Calculated properties

Crystal  Case  Method  Remark  Energy of segregation from the most favorable bulk Ru site (negative for exothermic segregation) [eV]
O interstitial at the asymmetric 77° (9 -5 -4 -3)/(-3 8 -5 -7) grain boundary in hcp Ru  site ranked 22 of 116 from the most stable by a learned potential, 1.09 solute atoms per nm²  DFT-PBEsol  not checked against measurements  -1.69